[PBE0-D3(BJ)] gas-phase reaction Sc(vinyl)Cl2 → ScCl2 + vinyl: reactant Sc-C distance to the leaving group = 2.097 Å, total Mayer-Wiberg bond order to the leaving ligand = 0.76, inverse compliance constant of the breaking bond = 223 N/m, atoms-in-molecules (AIM) charge on the leaving ligand in the reactant = -0.54 e, vertical bond dissociation energy, electronic energy only = 364 kJ/mol
[r2SCAN with HSE06 band edges + a polaron self-interaction correction] zinc-blende CdS [F-43m], Zr on Cd's site (remark: less sure for a partly filled d or f shell): (+/2+) level relative to the valence band maximum = 1.76 eV, (+/2+) level's depth below the conduction band minimum = 0.35 eV
[r²SCAN] amorphous InGaO_x (In/Ga = 1/1), In atom (bonded to 4 O; 3.78 Å from the defect) at an O vacancy (charge 0; the missing O was bonded to 1 In and 2 Ga; nearest metals Ga at 1.6 Å, In at 2.2 Å, Ga at 3.1 Å, Ga at 3.7 Å and In at 3.8 Å) (remark: not checked against measurements; a learned potential made the glass; with the core hole its sign may differ): In 1s XPS binding energy shift (initial-state approximation) referenced to the mean of all In sites in the defect-free film = -0.28 eV, initial-state ΔBE(In 1s) vs. the same atom without the defect = 0.05 eV
[RPBE//rev-vdW-DF2] Ta((CH3)3CNH)(NH3) adsorbed on N-terminated ε-TaN(10-11) (remark: the same calculation in rev-vdW-DF2 missed its lab check): formation energy ΔE_f with respect to solid tantalum and gaseous CH4, NH3 and H2 = 2.77 eV